Crystal & Symmetry & Method & Mean separation ⟨d⟩ between neodymium and its 11 closest neighbors [Å] \\
\hline
CaNd$_2$Ni$_4$Ga$_2$ & C2/m, monoclinic & GGA-PBEsol & 3.043 \\